Simulation summary

We ran r²SCAN+rVV10 on the reaction Zr-O + H2S → Zr-SH + H-O of one molecule with one Zr-O bond in ZrO₂ (amorphous) (Zr–O bond length 2.01 Å (one bond, chosen for a low-energy TS), attacked Zr 6-fold coordinated by O, leaving O 3-fold coordinated by Zr, bond angles 99° and 151° relative to the reacting bond, structure without the molecule, before it comes) (remark: a learned potential made the glass) and found that its QTAIM charge of the attacked Zr center is 2.63 e and its Bader charge q(O) of the leaving atom is -1.29 e. We ran r²SCAN+rVV10 on the reaction Zr-O + NH3 → Zr-NH2 + H-O of one molecule with one Zr-O bond in amorphous Zr2Al2O7 (at one 2.17 Å bond picked as typical, with the attacked Zr bonded to 8 O, and the leaving O to 1 Al and 2 Zr at angles of 97° and 112° to the bond, at the transition state) (remark: a learned potential made the glass; other bonds change too; the attacked bond doesn't fully break) and found that its QTAIM charge of the attacked Zr center is 2.63 e, its Bader charge q(O) of the leaving atom is -1.42 e, its atoms-in-molecules (AIM) net charge of the molecule's nitrogen is -1.46 e and its net atomic charge of the transferred H from Bader analysis is 0.61 e.